Computed values

## trigonal CaLaAu2Zn2 (space group #164)
r2SCAN meta-GGA results
daylight through a 10 nm film: 40 %
width of hyperbolic range: 0.00 eV
mean interband ε2 from 800 to 2500 nm: 36